Computed values

Compound, Symmetry, Case, Method, Remark, Result, experiment
Co2Pt3Cu, P4/mmm, -, GGA-PBEsol, -, wavenumber of the lowest-lying optical phonon at the Brillouin zone centre (negative if imaginary) 68.91 cm⁻¹, -
AgAu5Sb, #123, "Si_Sb center, sublattice concentration 1/4", r²SCAN, doubtful, electronic DOS in a window of about ±0.4 eV centered on the Fermi energy 0.323 states/eV per atom, -
CV2, Pbcn, "(110) surface, 10.6 Å film", HSE, -, calculated energy gap 0.00 eV, "bulk VC0.5 (alloy, orthorhombic, Pbcn): band gap = 0 eV (a metal, no gap)"
stannite MnCu2GeSe4, -, "neutral O_i center, 32-atom supercell", optPBE-vdW, -, electronic DOS in a window of about ±0.4 eV centered on the Fermi energy 0.183 states/eV per atom; DOS spin polarization near EF 24.08 %; M_tot per cell 19.86 Bohr magnetons; largest single-site spin moment (m_max) 4.150 Bohr magnetons, -
Cu2CaGeSe4, #121, "(100) facet, d_slab = 15.2 Å", HSE, -, ionization energy 5.59 eV, -
Ga5Al2P7, Cm, "neutral Ga-on-P antisite (site 4 of 7), 42-atom cell, from the pure elements", r²SCAN, -, formation energy 3.23 eV, -
Al5Ti4, #139, "(110) facet, d_slab = 6.1 Å", GGA-PBEsol, -, electronic DOS in a window of about ±0.2 eV centered on the Fermi energy 1.212 states/eV per atom, -
Ni2RhBa2, #166, "(11-20) facet, d_slab = 8.5 Å", v2-sregTM, -, electronic DOS in a window of about ±0.2 eV centered on the Fermi energy 1.091 states/eV per atom, -